Pnma La₂TiO₅ (001)/P-4m2 Si₃Ge (112) [diamond structure (110)] junction by r2SCAN+rVV10 with HSE06 band edges -> barrier height for holes going from La₂TiO₅ to Si₃Ge -3.51 eV, barrier height for electrons going from Si₃Ge to La₂TiO₅ 0.76 eV
P6₃mc GaN (11-20)/R-3m CaCN₂ (01-12) junction by r2SCAN+rVV10 with HSE06 band edges -> barrier height for holes going from GaN to CaCN₂ -0.22 eV, barrier height for electrons going from CaCN₂ to GaN -1.87 eV
Cmcm InI (010)/Pa-3 MgTe₂ (110) junction by r2SCAN+rVV10 with HSE06 band edges -> barrier height for holes going from InI to MgTe₂ 0.15 eV, barrier height for electrons going from MgTe₂ to InI -0.18 eV
I4mm BaSrTi₂O₆ (100) [perovskite (110)]/P2₁/c LaTaO₄ (100) junction by r2SCAN+rVV10 with HSE06 band edges -> barrier height for holes going from BaSrTi₂O₆ to LaTaO₄ 0.38 eV, barrier height for electrons going from LaTaO₄ to BaSrTi₂O₆ -1.31 eV
P-4m2 InGaP₂ (100) [zincblende (110)]/P6₃/m Si₃N₄ (10-10) junction by r2SCAN+rVV10 with HSE06 band edges -> barrier height for holes going from InGaP₂ to Si₃N₄ 0.64 eV, barrier height for electrons going from Si₃N₄ to InGaP₂ -3.37 eV
Ia-3 Lu2O3(110) on F-43m ZnSe(110) by r2SCAN+rVV10 with HSE06 band edges -> barrier height for holes going from Lu₂O₃ to ZnSe -1.38 eV, barrier height for electrons going from ZnSe to Lu₂O₃ 1.99 eV
I-42d ZnSnP2(101) on I-42d CdSiAs2(101), fit 2 by HSE06 (remark: not checked against measurements) -> barrier height for holes going from ZnSnP₂ to CdSiAs₂ -0.19 eV, barrier height for electrons going from CdSiAs₂ to ZnSnP₂ 0.07 eV
P6₃mc ZnO (10-10)/6H SiC (0001)B junction by r2SCAN+rVV10 with HSE06 band edges -> barrier height for holes going from ZnO to SiC -2.17 eV, barrier height for electrons going from SiC to ZnO -2.57 eV
F-43m InP (110)/P-4m2 InGaP₂ (100) [zincblende (110)] junction, fit 3 by r2SCAN+rVV10 (remark: this method missed its lab check) -> barrier height for holes going from InP to InGaP₂ -0.05 eV, barrier height for electrons going from InGaP₂ to InP -0.38 eV
Fm-3m PbSe (110)/Aea2 Si₂CN₄ (100) junction by r2SCAN+rVV10 with HSE06 band edges -> barrier height for holes going from PbSe to Si₂CN₄ 2.15 eV
P-4m2 Ga₂AsP (001) [zincblende (100)]/F-43m ZnS (100) junction, fit 2 by r2SCAN+rVV10 with HSE06 band edges (remark: not checked against measurements) -> barrier height for holes going from Ga₂AsP to ZnS 1.11 eV, barrier height for electrons going from ZnS to Ga₂AsP -0.53 eV
Cm ScAl₃N₄ (010) [wurtzite (11-20)]/P2₁/m HfSe₃ (10-1) junction by r2SCAN+rVV10 with HSE06 band edges -> barrier height for holes going from ScAl₃N₄ to HfSe₃ -1.93 eV, barrier height for electrons going from HfSe₃ to ScAl₃N₄ 2.28 eV
Pn-3m Cu₂O (110)/P-4m2 CdZnTe₂ (001) [zincblende (100)] junction by r2SCAN+rVV10 with HSE06 band edges -> barrier height for holes going from Cu₂O to CdZnTe₂ -0.02 eV, barrier height for electrons going from CdZnTe₂ to Cu₂O 0.40 eV
I-42m Cu₂WS₄ (001)/P-3m1 Er₂O₂Se (01-11) junction by r2SCAN+rVV10 with HSE06 band edges (remark: 4f levels left out) -> barrier height for holes going from Cu₂WS₄ to Er₂O₂Se -1.33 eV, barrier height for electrons going from Er₂O₂Se to Cu₂WS₄ -2.00 eV
R3m MoS2(0001) on Cmce P(010) by r2SCAN+rVV10 with HSE06 band edges -> barrier height for holes going from MoS₂ to P -0.98 eV, barrier height for electrons going from P to MoS₂ 0.03 eV
P-4m2 AlInAs₂ (100) [zincblende (110)]/P-4m2 InGaP₂ (100) [zincblende (110)] junction by r2SCAN+rVV10 with dielectric-dependent hybrid r2SCAN band edges (remark: not checked against measurements) -> barrier height for holes going from AlInAs₂ to InGaP₂ 0.25 eV, barrier height for electrons going from InGaP₂ to AlInAs₂ -0.05 eV